Computed values

Crystal; Space group; System; Functional; Remark; E_f [eV]
Hf2TaSe3Te3; No. 156; neutral vacant Se site (VSe) (site 2 of 3), relative to the pure elements, supercell of 36 atoms; r²SCAN+D3(BJ)-ATM; doubtful: it includes the strain energy of another functional's geometry; 4.34
TiRu3Al2; No. 123; neutral Al antisite on the Ti site (AlTi), relative to the pure elements, supercell of 24 atoms; rMS-RPBEl; doubtful: it includes the strain energy of another functional's geometry; 0.21
MgZrNb2O8; No. 3; neutral vacant Nb site (VNb) (site 2 of 2), relative to the pure elements, supercell of 48 atoms; hybrid DFT (HSE06); -; 18.34
In3AlAs4; No. 115; neutral In antisite on the As site (InAs) (next to 2 Al and 2 In), relative to the pure elements, supercell of 32 atoms; DFT (r2SCAN); doubtful; 2.70